Calculated properties

InAgCa2 (space group Fm-3m), neutral silver on the indium site, 32-atom cell, μi = μi(pure element) by BEEF-vdW (remark: doubtful: it includes the strain energy of another functional's geometry) => ΔEf 0.1 eV
Y3Sc2In3N8 (space group Cm), neutral N vacancy (site 4 of 8), 32-atom cell, from the pure elements by SCAN+rVV10 (remark: doubtful: it includes the strain energy of another functional's geometry) => ΔEf 3.0 eV
Au2Pd7 (space group P-31m), neutral gold vacancy defect, 27-atom cell, Au-rich growth conditions by PBEsol => ΔEf 1.5 eV
Sn3ZnMgO8 (space group Cm), neutral oxygen vacancy defect (site 1 of 6), 26-atom cell, μi = μi(pure element) by MACE-MPA-0 (machine-learned potential) => ΔEf 4.3 eV
Ni4PdTi (space group F-43m), neutral palladium on the titanium site, 24-atom cell, μi = μi(pure element) by r2SCAN+rVV10 => ΔEf 2.5 eV
InScS3, neutral sulfur vacancy defect (next to 2 In and 1 Sc) in a sheet, 20-atom cell, μi = μi(pure element) by HSE06 => ΔEf 2.1 eV
AlNbTiC (space group P-3m1), neutral titanium self-interstitial, 32-atom cell, μi = μi(pure element) by r2SCAN => ΔEf 2.9 eV
MgYZn4 (space group P6/mmm), neutral Y vacancy, 36-atom cell, from the pure elements by r2SCAN => ΔEf 3.5 eV
IrBa (space group P63/mmc), neutral iridium vacancy defect, 32-atom cell, Ba-rich growth conditions by r2SCAN+D3(BJ)+SOC (remark: doubtful: it includes the strain energy of another functional's geometry) => ΔEf 1.3 eV
In3AlSb4 (space group P-1), neutral H interstitial, 32-atom cell, from the pure elements by PET-MAD-S 1.6 (machine-learned potential) => ΔEf 0.7 eV
CuLaCa2 (space group P4mm), neutral copper on the lanthanum site, 32-atom cell, μi = μi(pure element) by HSE06 (remark: doubtful: it includes the strain energy of another functional's geometry) => ΔEf 0.6 eV
PtTaTe5 (space group P21/m), neutral tantalum self-interstitial, 28-atom cell, μi = μi(pure element) by rVV10 => ΔEf 2.1 eV
ordered In0.2Ga0.8N (space group Imm2), neutral hydrogen interstitial, 30-atom cell, μi = μi(pure element) by PET-OMat-S+D3(BJ) (machine-learned potential) => ΔEf 1.3 eV
Ag5IrSc6 (space group C2/m), neutral iridium on the silver site (site 2 of 3), 36-atom cell, μi = μi(pure element) by HSE06 (remark: doubtful: it includes the strain energy of another functional's geometry) => ΔEf -2.0 eV
InGaBAs3 (space group P1), neutral In vacancy (site 2 of 2), 24-atom cell, from the pure elements by PBEsol (remark: doubtful) => ΔEf 1.5 eV
GaPd2LaMg (space group I-4m2), neutral gallium on the lanthanum site, 25-atom cell, μi = μi(pure element) by SevenNet-l3i5 (machine-learned potential) => ΔEf 1.7 eV
Ga8RhSc2 (space group P4/mmm), neutral scandium vacancy defect, 33-atom cell, μi = μi(pure element) by MS-B86bl (remark: doubtful: it includes the strain energy of another functional's geometry) => ΔEf 2.5 eV
VCu3S2Te2 (space group Cmm2), neutral copper on the sulfur site, 32-atom cell, μi = μi(pure element) by SevenNet-0 (machine-learned potential) => ΔEf 3.0 eV
Nb5C4N (space group R-3m), neutral N-on-C antisite (site 2 of 2), 40-atom cell, from the pure elements by r2SCAN+rVV10 => ΔEf -1.2 eV
Sn2HfGeO8 (space group Cm), neutral oxygen vacancy defect (site 1 of 8), 36-atom cell, μi = μi(pure element) by LDA (remark: doubtful: it includes the strain energy of another functional's geometry) => ΔEf 4.5 eV
In2GaPAs2 (space group Pm), neutral P-on-As antisite (site 1 of 4), 24-atom cell, from the pure elements by vdW-DF3-opt2 (remark: doubtful: it includes the strain energy of another functional's geometry) => ΔEf -0.1 eV
Mo2TaSe2Te4 (space group P3m1), neutral molybdenum on the tantalum site, 36-atom cell, μi = μi(pure element) by PET-MAD-S 1.6 (machine-learned potential) (remark: doubtful: it includes the strain energy of another functional's geometry) => ΔEf 0.6 eV
Nb3Br8 (triniobium octabromide), neutral bromine vacancy defect (site 3 of 4) in a sheet, 33-atom cell, Br-rich growth conditions by HSE06 (remark: doubtful: it includes the strain energy of another functional's geometry) => ΔEf 2.7 eV
Sn2CoZr6 (space group P-62m), neutral cobalt on the zirconium site (14-fold site), 27-atom cell, μi = μi(pure element) by HSE06 (remark: doubtful: it includes the strain energy of another functional's geometry) => ΔEf 0.0 eV
Cd2Pb4Se3Te3 (space group Cm), neutral lead vacancy defect (site 2 of 4), 36-atom cell, μi = μi(pure element) by r2SCAN+rVV10 => ΔEf 1.8 eV
Pt4RuLa7 (space group Cm), neutral lanthanum vacancy defect (site 1 of 7), 36-atom cell, μi = μi(pure element) by HSE06 (remark: doubtful: it includes the strain energy of another functional's geometry) => ΔEf 2.4 eV
Cs2Pd2CoS4 (space group Fmmm), neutral O interstitial, 36-atom cell, from the pure elements by r2SCAN+rVV10 (remark: doubtful: it includes the strain energy of another functional's geometry) => ΔEf -1.4 eV
Al11FeLa (space group P-1), neutral lanthanum self-interstitial, 26-atom cell, μi = μi(pure element) by OFR2 (remark: doubtful: it includes the strain energy of another functional's geometry) => ΔEf 4.0 eV
VScF6 (space group Fm-3m), neutral vanadium on the scandium site, 32-atom cell, μi = μi(pure element) by PBEsol => ΔEf 4.5 eV
CrWB (space group Immm), neutral tungsten on the chromium site, 30-atom cell, μi = μi(pure element) by PBEsol => ΔEf 1.1 eV
Pt12W (space group Im-3), neutral platinum vacancy defect, 26-atom cell, W-rich growth conditions by r2SCAN => ΔEf 1.0 eV
ZrPtAl (space group P-62c), neutral Zr-on-Pt antisite (next to 6 Al and 3 Zr), 36-atom cell, from the pure elements by PET-OMAD-S (machine-learned potential) => ΔEf 3.8 eV